Calculated properties

RPBE//r2SCAN+rVV10 predicts that the reaction N-H* + SiH2(NEt2)2 → N-SiH2(NEt2)* + HNEt2 (first ligand exchange) on Si(100)-2×1 surface with one NH$_2$ and one H per dimer and all NH$_2$ groups aligned on one side of the row (A$_{cell}$ = 1.18 nm²) (remark: not checked against measurements) has an adsorption energy before reaction (negative if bound) of 0.37 eV, a reaction energy (from the separated reactants to the separated products) of 0.64 eV and a reaction energy (from the separated reactants to the separated products, at the best site found) of 0.13 eV. rev-vdW-DF2//r2SCAN+rVV10 gives the etch step (*CH2)Si(CH3)3 + HF(g) → *CH3 + SiF(CH3)3(g) (HF breaking the last Si-C back bond) on (101) surface of α-cristobalite SiO$_2$ with a single-silanol density of 4.9 nm⁻² (A$_{cell}$ = 1.63 nm²) (remark: not checked against measurements) an adsorption energy before reaction (negative if bound) of -0.63 eV, a reaction energy (from the separated reactants to the separated products) of -1.18 eV, a reaction energy (from the separated reactants to the separated products, at the best site found) of -1.26 eV, a reaction energy (from the separated reactants to the adsorbed products, before desorption) of -1.78 eV and a desorption energy of the gaseous product of 0.59 eV. ωB97M-V//r2SCAN+rVV10 with a CCSD(T) cluster correction predicts that the reaction O-H* + Si2Cl6 → O-Si(SiCl3)Cl2* + HCl (first ligand exchange; SiCl3 = trichlorosilyl) on OH/H-terminated Ge(100)-(2×1), one of each per dimer, with all OH groups on the same side of the dimer row (in-plane supercell area 1.28 nm²) (remark: not checked against measurements) has an adsorption energy before reaction (negative if bound) of -0.76 eV, a reaction energy (from the separated reactants to the separated products) of -0.79 eV, a reaction energy (from the separated reactants to the adsorbed products, before desorption) of -1.09 eV and a desorption energy of the gaseous product of 0.30 eV.